Calculated properties

With r²SCAN, we obtain for the zirconium chromium boride ZrCrB₄ (Cmmm) a density of states at the Fermi energy of 0.22 per eV per atom. Calculations on GeHfSe (P4/nmm) with r²SCAN yield a density of states at the Fermi energy of 0.11 per eV per atom. With r²SCAN, we obtain for the Ba-Au-Al compound Ba₂AuAl₂ (C2/c) a density of states at the Fermi energy of 0.59 per eV per atom. Calculations on MgSn4 (I4/mmm) with r²SCAN yield a density of states at the Fermi energy of 0.22 per eV per atom. Calculations on Ba2Ir3PdSb4 (P-4m2) with r²SCAN yield a density of states at the Fermi energy of 0.55 per eV per atom. With r²SCAN, we obtain for the Rh-Pt-In compound RhPtIn₂ (P4/mmm) a density of states at the Fermi energy of 0.37 per eV per atom. Calculations on the magnesium nickel silicide MgNi₃Si₆ (R3̄m) with r²SCAN yield a density of states at the Fermi energy of 0.21 per eV per atom. Calculations on the scandium iridium platinum germanide Sc₂IrPt₃Ge₄ (P4̄m2) with r²SCAN yield a density of states at the Fermi energy of 0.51 per eV per atom. With r²SCAN, we obtain for GeLa₂Si (Cmc2₁) a density of states at the Fermi energy of 0.66 per eV per atom. Calculations on Ag₃F₈Se (C222) with r²SCAN yield a density of states at the Fermi energy of 0.50 per eV per atom. Calculations on the strontium bismuth sulfide Sr₂BiS₄ (Pbam) with r²SCAN+rVV10 yield a density of states at the Fermi energy of 0.53 per eV per atom. Calculations on the Co-In compound CoIn₄ (Im3̄m) with r²SCAN yield a density of states at the Fermi energy of 0.48 per eV per atom. With r²SCAN, we obtain for the Ti-Mo-Al compound Ti₆MoAl₅ (Cmmm) a density of states at the Fermi energy of 0.79 per eV per atom. With r²SCAN, we obtain for Nb6NiIr (Pm-3) a density of states at the Fermi energy of 0.72 per eV per atom. Calculations on the Rh-Ir-Al compound RhIr₅Al₆ (Cmmm) with r²SCAN yield a density of states at the Fermi energy of 0.23 per eV per atom. With r²SCAN, we obtain for C₃Hf₈In₂N₃ (P3̄m1) a density of states at the Fermi energy of 0.22 per eV per atom. With r²SCAN, we obtain for the Hf-Ti-Ag compound HfTiAg (P4/nmm) a density of states at the Fermi energy of 0.52 per eV per atom. With r²SCAN, we obtain for the La-Ce-Ru-Sn compound LaCeRu₂Sn₂ (Cm) a density of states at the Fermi energy of 0.47 per eV per atom. Calculations on BaCaGa2Al2 (P-3m1) with r²SCAN yield a density of states at the Fermi energy of 0.47 per eV per atom. With r²SCAN, we obtain for the Zr-Ti-Ni compound ZrTi₅Ni₆ (Cmmm) a density of states at the Fermi energy of 0.72 per eV per atom. With r²SCAN, we obtain for the potassium copper selenide K₃Cu₈Se₆ (C2/m) a density of states at the Fermi energy of 0.33 per eV per atom. With r²SCAN, we obtain for the Ta-Mn-Ru compound Ta₂MnRu (Fm3̄m) a density of states at the Fermi energy of 0.71 per eV per atom. With r²SCAN, we obtain for Nb2CrRu (Fm-3m) a density of states at the Fermi energy of 0.38 per eV per atom. Calculations on the strontium ruthenium iridium arsenide SrRuIrAs₂ (I4̄m2) with r²SCAN yield a density of states at the Fermi energy of 0.36 per eV per atom.